Computed values

Fe2Te (space group P-3m1), 2D sheet, 2 monolayers | HSE06+D3(BJ) | mean density of states in a window of roughly ±0.2 eV centred on EF 0.326 states/eV per atom | DOS spin polarization near EF -40.95 % | highest spin magnetic moment among all atomic sites 3.045 μB
Pb7S2Se2Te3 (space group C2/m), neutral Te vacancy (site 2 of 2), 42-atom cell | HSE | computed largest Eg near the Fermi energy 0.522 eV | computed highest occupied to lowest unoccupied eigenvalue gap 0.522 eV
Cu4TiHf2Si4 (space group C2/m), neutral antisite Cu on the Si sublattice (next to 6 Cu, 2 Hf and 1 Ti), 33-atom supercell, elemental reference states | HSE (remark: doubtful: it includes the strain energy of another functional's geometry) | E_f 0.88 eV
V7Si (space group I4/mmm), (100) surface, 6.3 Å film | GGA-PBEsol | WF 4.73 eV
Mn2Co3Al (space group Cmmm), (010) surface, 11.9 Å film | optB88-vdW | WF 4.71 eV
AlLiRb2H6 (space group Fm-3m), K substitutional on Rb, 1 in every 8 substituted | PET-OMat-S (machine-learned potential) | substitution energy -0.15 eV
AlCu5Co (space group R3m) | r²SCAN+rVV10 | mean density of states in a window of roughly ±0.2 eV centred on EF 0.404 states/eV per atom | DOS spin polarization near EF -27.93 % | highest spin magnetic moment among all atomic sites 1.977 μB
Ga2LaSi2 (space group P-3m1) | HSE | mean density of states in a window of roughly ±0.4 eV centred on EF 0.323 states/eV per atom
VSb2Se4 (space group C2/m) | LDA | computed highest occupied to lowest unoccupied eigenvalue gap 0.000 eV
SrCu4Ga4 (space group I4/m), (101) surface, 7.9 Å film | GGA-PBEsol | WF 4.40 eV
(001) CuNi2 surface (space group I41/amd), 20.9 Å thin film | HISS (remark: doubtful) | WF 4.08 eV
Al4Ag2Cu3 (space group Imm2) | BEEF-vdW | mean density of states in a window of roughly ±0.4 eV centred on EF 0.305 states/eV per atom
TlSr2NaCl6 (space group R3) | HSE | computed largest Eg near the Fermi energy 5.429 eV | computed highest occupied to lowest unoccupied eigenvalue gap 5.429 eV
24R-SiC, Be substitutional on Si (site 4 of 8), x_Be = 12.5% | HSE (remark: doubtful) | net μ_spin per cell 0.497 μB | highest spin magnetic moment among all atomic sites 0.120 μB
(11-20) Ti2NAs surface (space group R3m), 7.8 Å thin film | HSE (remark: doubtful: it includes the strain energy of another functional's geometry) | surface formation energy 1.85 J m⁻²
(010) ZnIrZr2 surface (space group P21/m), 4.3 Å thin film | GGA-PBEsol | computed VBM–CBM gap 0.00 eV
Na2SVO4F3 (space group P-1), neutral O vacancy (site 1 of 4), 44-atom cell | GGA-PBEsol | net μ_spin per cell 8 μB | highest spin magnetic moment among all atomic sites 1.611 μB
HfTaFe4 (space group F-43m), Nb substituting for Ta, 25% Nb | r²SCAN+rVV10 | mean density of states in a window of roughly ±0.4 eV centred on EF 0.722 states/eV per atom | DOS spin polarization near EF 1.95 % | net μ_spin per cell 28.93 μB | highest spin magnetic moment among all atomic sites 2.352 μB
Al2AuAgSc2 (space group P3) | r²SCAN | ΔEf -0.62 eV atom⁻¹
RuSrO3 (space group I4/mcm), Hf substitutional on Sr, 1 in every 8 substituted | MS0 (remark: doubtful: it includes the strain energy of another functional's geometry) | substitution energy -0.27 eV
rock-salt NpSb | HSE | mean density of states in a window of roughly ±0.2 eV centred on EF 0.818 states/eV per atom | DOS spin polarization near EF 80.86 % | highest spin magnetic moment among all atomic sites 3.561 μB [measured: ordered moment 2.5 μB (for Np, 4.2 K)]
(100) Sc4GeS3 surface (space group I4/mmm), 10.5 Å thin film | GGA-PBEsol (remark: doubtful) | WF 3.34 eV
Mo6W5Ta (space group Immm), neutral Mo vacancy (next to 2 Ta and 6 W), 24 atoms/cell | r²SCAN | mean density of states in a window of roughly ±0.4 eV centred on EF 0.491 states/eV per atom
WCo3Al2 (space group P4/mmm), (110) surface, 3.9 Å film | r²SCAN | mean density of states in a window of roughly ±0.2 eV centred on EF 0.403 states/eV per atom | DOS spin polarization near EF 3.04 % | highest spin magnetic moment among all atomic sites 1.704 μB